{"compound": "YPd2O4", "space_group": "I41/a", "system": "r2SCAN structure", "method": "DFT (r2SCAN)", "ballistic conductance per unit area across the (001) plane [×10¹⁵ S/m²]": 0.0328, "ballistic conductance per unit area across the (100) plane [×10¹⁵ S/m²]": 0.301, "ballistic conductance per unit area across the (110) plane [×10¹⁵ S/m²]": 0.388, "ballistic conductance per unit area across the (101) plane [×10¹⁵ S/m²]": 0.263, "ballistic conductance per unit area across the (111) plane [×10¹⁵ S/m²]": 0.359}